First-principles data

Task: estimate the r2SCAN+rVV10 result for trigonal Nb1 S1 Se1 (#164).
Answer: energy cost of exfoliation per unit area (ΔE_exf) 23.0 meV/Å², exfoliation energy per atom 77 meV atom⁻¹, exfoliation energy from a more stable stacking 23.3 meV/Å², single-layer electronic density of states at the Fermi energy 0.45 per eV per atom and vacuum level shift ΔE_vac across the layer 0.25 eV